compound; space group; system; functional; change in net magnetisation [μ_B]
Sr3CoRuO6; C2/c; neutral missing cobalt atom (VCo), Co-rich; r2SCAN+U; 1